Computed values

[LDA on r²SCAN+rVV10 geometries] a free-standing (110) film of 8 cation layers cut from monoclinic (P21/c) HfO2, 1×2 cell, bare (remark: not checked against measurements): specific surface energy (mean of both faces) = 1.7 J/m², relative energy ΔE referenced to monoclinic P21/c bulk = 507.6 meV per cation, abs. face-to-face vacuum-level offset = 0.00 eV
[one-shot HSE06 on r²SCAN+rVV10 orbitals and geometries] a free-standing (010) film of 6 cation layers cut from polar orthorhombic (Pca21) ZrO2, polar axis c, with 1 NH3 taken up on each face per 27 Å² cell (remark: not checked against measurements): specific surface energy (mean of both faces, relative to the crystal and free NH3 at 0 K) = 1.0 J/m², energy above the monoclinic bulk (space group P21/c), with NH3 referenced to the free molecule at 0 K = 336.1 meV per cation, E_rel of the parent crystal (reference: bulk monoclinic P21/c) = 62.4 meV per cation, [E(slab + n NH3) − E(bare slab) − n E(NH3)]/n = -1.283 eV
[LDA on r²SCAN+rVV10 geometries] unsupported (100) nanosheet comprising 8 cationic layers of t-Hf0.5Zr0.5O2 (P42/nmc), indexing cell: 3.6 × 3.6 × 5.2 Å, cation order: alternating Hf/Zr planes, biaxial strain: +3%, adsorbates: none (remark: not checked against measurements; it may have no barrier to the lower form; only metastable): specific surface energy (mean of both faces, relative to the equally strained crystal) = 1.8 J/m², energy difference ΔE relative to the undeformed monoclinic (P21/c) bulk crystal = 719.8 meV per cation, abs. face-to-face vacuum-level offset = 0.00 eV